When BaSrTe2 (R3m) is calculated with r2SCAN, the ρ is 4.872 g/cm^3, the average nearest-neighbor distance is 3.404 angstrom, the lattice constant a is 4.766 angstrom, the lattice constant c is 24.95 angstrom and the mean bond length between the Sr site and its 6 nearest neighbours is 3.377 angstrom.

We ran r2SCAN on InGeSbTe₃ (No. 156) and found that its ρ is 6.285 g/cm^3, its average nearest-neighbor distance is 3.049 angstrom, its lattice constant a is 4.371 angstrom, its lattice constant c is 11.05 angstrom and its mean bond length between the Sb site and its 6 nearest neighbours is 3.103 angstrom.

When BaCaBiBr (R-3m) is calculated with r2SCAN, the ρ is 4.858 g/cm^3, the average nearest-neighbor distance is 3.240 angstrom, the lattice constant a is 5.304 angstrom, the lattice constant c is 39.25 angstrom and the mean bond length between the Bi site and its 4 nearest neighbours is 3.224 angstrom.

When K₂ZnSiTe₄ (No. 121) is calculated with HSE06, the ρ is 4.356 g/cm^3, the average nearest-neighbor distance is 2.792 angstrom, the lattice constant a is 8.638 angstrom, the lattice constant c is 6.968 angstrom and the average distance from K to its 10 nearest neighbors is 3.646 angstrom.

When YbRu2Si2 (I4/mmm) is calculated with r2SCAN, the ρ is 8.664 g/cm^3, the average nearest-neighbor distance is 2.522 angstrom and the average distance from Ru to its 4 nearest neighbors is 2.360 angstrom.

We ran r2SCAN on LiScAuGa (F-43m) and found that its ρ is 8.149 g/cm^3, its average nearest-neighbor distance is 2.763 angstrom, its lattice constant a is 6.380 angstrom and its mean bond length between the Ga site and its 8 nearest neighbours is 2.763 angstrom.

Experiment gives Ta3Si (PTi3 type, P42/n) a density of 14.11 g/cm³. When Ta₃Si (No. 139) is calculated with r2SCAN, the ρ is 14.08 g/cm^3, the average nearest-neighbor distance is 2.752 angstrom, the lattice constant a is 3.892 angstrom, the lattice constant c is 8.887 angstrom and the mean bond length between the Ta site and its 12 nearest neighbours is 2.887 angstrom.

We ran PBEsol on ScIn₂Te₂S₂ (No. 8) and found that its ρ is 5.431 g/cm^3, its average nearest-neighbor distance is 2.707 angstrom, its lattice constant a is 13.31 angstrom, its lattice parameter b is 3.919 angstrom, its lattice constant c is 7.026 angstrom and its conventional unit cell angle β is 97.64 °.

When PbNb2O6 (phase not stated) is measured, the density is 6.6 g/cm³ (298 K). When PbNb₂O₆ (No. 12) is calculated with PBEsol, the ρ is 6.141 g/cm^3, the average nearest-neighbor distance is 1.941 angstrom, the lattice constant a is 9.993 angstrom, the lattice parameter b is 3.848 angstrom, the lattice constant c is 7.541 angstrom and the conventional unit cell angle β is 114.2 °.

When Ba₂CaSb₂ (No. 164) is calculated with PBEsol, the ρ is 4.694 g/cm^3, the average nearest-neighbor distance is 3.378 angstrom, the lattice constant a is 5.618 angstrom, the lattice constant c is 7.224 angstrom and the mean bond length between the Ca site and its 12 nearest neighbours is 3.723 angstrom.

We ran r2SCAN on Y3AsBi2 (P-3m1) and found that its ρ is 7.222 g/cm^3, its average nearest-neighbor distance is 3.046 angstrom, its lattice constant a is 4.329 angstrom, its lattice constant c is 10.76 angstrom and its mean bond length between the As site and its 6 nearest neighbours is 2.966 angstrom.

We ran HSE06 on LiIrS₂ (No. 156) and found that its ρ is 6.389 g/cm^3, its average nearest-neighbor distance is 2.386 angstrom, its lattice constant a is 3.616 angstrom, its lattice constant c is 6.042 angstrom and its Li-site bond distance averaged over the first neighbor shell is 2.382 angstrom.

Experimentally, HfN (cubic, Fm-3m) has a density of 13.9 g/cm³. When HfN (P63/mmc) is calculated with r2SCAN, the ρ is 13.76 g/cm^3, the average nearest-neighbor distance is 2.266 angstrom, the lattice constant a is 3.143 angstrom, the lattice constant c is 5.431 angstrom and the average distance from Hf to its 6 nearest neighbors is 2.266 angstrom.

We ran r2SCAN on Nb3In (Pm-3n) (+0.5% biaxial strain in the (110) plane) and found that its ρ is 8.733 g/cm^3, its average nearest-neighbor distance is 2.722 angstrom, its minimum first-shell distance around Nb is 2.632 angstrom, its maximum distance from Nb to its first-shell neighbors is 3.284 angstrom and its strain perpendicular to the (110) plane is -0.995 %.

When Ag4Mg2InGa (P4/mmm) is calculated with r2SCAN, the ρ is 7.726 g/cm^3, the average nearest-neighbor distance is 2.825 angstrom, the lattice constant a is 4.586 angstrom, the lattice constant c is 6.793 angstrom and the mean bond length between the Mg site and its 12 nearest neighbours is 2.984 angstrom.

We ran r2SCAN on NbTiCN (P-6m2) and found that its ρ is 6.400 g/cm^3, its average nearest-neighbor distance is 2.207 angstrom, its lattice constant a is 3.033 angstrom, its lattice constant c is 10.86 angstrom and its mean bond length between the Ti site and its 6 nearest neighbours is 2.181 angstrom.

We ran r2SCAN on CVMo (No. 10) and found that its ρ is 7.553 g/cm^3, its average nearest-neighbor distance is 2.055 angstrom, its average distance from V to its 3 nearest neighbors is 2.049 angstrom and its average distance from Mo to its 3 nearest neighbors is 2.081 angstrom.

When ScGeIO6 (P312) is calculated with HSE06, the ρ is 4.785 g/cm^3, the average nearest-neighbor distance is 1.959 angstrom, the lattice constant a is 5.301 angstrom, the lattice constant c is 4.856 angstrom and the mean bond length between the Ge site and its 6 nearest neighbours is 2.385 angstrom.

We ran r2SCAN on BaPdSb (No. 187) and found that its ρ is 6.707 g/cm^3, its average nearest-neighbor distance is 2.979 angstrom, its lattice constant a is 4.601 angstrom, its lattice constant c is 4.937 angstrom and its mean bond length between the Sb site and its 3 nearest neighbours is 2.656 angstrom.

When LiAuO₂ (No. 12) is calculated with HSE06, the ρ is 8.620 g/cm^3, the average nearest-neighbor distance is 2.017 angstrom, the lattice constant a is 6.005 angstrom, the lattice parameter b is 2.975 angstrom, the lattice constant c is 5.797 angstrom and the conventional unit cell angle β is 118.7 °.

We ran HSE06 on Na₄H₄TeS₃ (No. 8) and found that its ρ is 2.400 g/cm^3, its average nearest-neighbor distance is 1.885 angstrom, its lattice constant a is 12.81 angstrom, its lattice parameter b is 4.797 angstrom, its lattice constant c is 8.556 angstrom and its conventional unit cell angle β is 122.6 °.

When ScPdZnSn (No. 216) is calculated with r2SCAN, the ρ is 7.844 g/cm^3, the average nearest-neighbor distance is 2.846 angstrom, the lattice constant a is 6.574 angstrom and the mean bond length between the Zn site and its 8 nearest neighbours is 2.846 angstrom.

We ran r2SCAN on BaSrZn₄In₂Ga₂ (No. 38) and found that its ρ is 6.180 g/cm^3, its average nearest-neighbor distance is 2.794 angstrom, its lattice constant a is 6.426 angstrom, its lattice parameter b is 6.389 angstrom, its lattice constant c is 11.20 angstrom and its mean bond length between the Zn site and its 8 nearest neighbours is 2.937 angstrom.

When MgZnY₄Sc₂N₂ (No. 139) is calculated with r2SCAN, the ρ is 4.490 g/cm^3, the average nearest-neighbor distance is 2.506 angstrom, the lattice constant a is 6.901 angstrom, the lattice constant c is 8.748 angstrom, the average distance from Mg to its 12 nearest neighbors is 3.334 angstrom and the average distance from Zn to its 12 nearest neighbors is 3.334 angstrom.

When Ir2BiSbP2 (P21) is calculated with r2SCAN, the ρ is 11.16 g/cm^3, the average nearest-neighbor distance is 2.429 angstrom, the lattice constant a is 6.325 angstrom, the lattice parameter b is 6.253 angstrom, the lattice constant c is 6.329 angstrom and the conventional unit cell angle β is 112.5 °.

In experiments on unstrained Sn (gray tin, Fd-3m), the density is 5.75 g/cm³. We ran r2SCAN on diamond cubic Sn (biaxial ε_∥ = +1.2%, (001) plane) and found that its ρ is 5.497 g/cm^3, its average nearest-neighbor distance is 2.856 angstrom, its minimum first-shell distance around Sn is 2.856 angstrom, its maximum distance from Sn to its first-shell neighbors is 2.856 angstrom and its strain perpendicular to the (001) plane is -1.136 %.

When CaGaAlS4 (P4/nbm) is calculated with r2SCAN, the ρ is 2.843 g/cm^3, the average nearest-neighbor distance is 2.369 angstrom, the lattice constant a is 7.218 angstrom, the lattice constant c is 5.941 angstrom and the mean bond length between the Ca site and its 8 nearest neighbours is 3.047 angstrom.

When FrCs₃Br₄ (No. 65) is calculated with HSE06, the ρ is 3.873 g/cm^3, the average nearest-neighbor distance is 3.681 angstrom, the lattice constant a is 10.45 angstrom, the lattice parameter b is 14.78 angstrom, the lattice constant c is 5.225 angstrom and the mean bond length between the Cs site and its 6 nearest neighbours is 3.686 angstrom.

We ran r2SCAN on Zr₃In₃Al₂ (No. 189) and found that its ρ is 6.652 g/cm^3, its average nearest-neighbor distance is 2.899 angstrom, its lattice constant a is 7.627 angstrom, its lattice constant c is 3.330 angstrom and its mean bond length between the Zr site and its 12 nearest neighbours is 3.090 angstrom.

When SnGe₃Se₄ (No. 156) is calculated with rVV10, the ρ is 4.810 g/cm^3, the average nearest-neighbor distance is 2.647 angstrom, the lattice constant a is 7.725 angstrom, the lattice constant c is 4.358 angstrom and the mean bond length between the Se site and its 3 nearest neighbours is 2.675 angstrom.

We ran r2SCAN on La₂In₂TeSe₃ (No. 6) and found that its ρ is 6.495 g/cm^3, its average nearest-neighbor distance is 2.882 angstrom, its lattice constant a is 6.164 angstrom, its lattice parameter b is 4.432 angstrom, its lattice constant c is 8.160 angstrom and its conventional unit cell angle β is 90.23 °.

We ran r2SCAN on CuPt₇Ge₂ (No. 8) and found that its ρ is 16.52 g/cm^3, its average nearest-neighbor distance is 2.497 angstrom, its lattice constant a is 7.924 angstrom, its lattice parameter b is 7.755 angstrom, its lattice constant c is 5.513 angstrom and its conventional unit cell angle β is 110.9 °.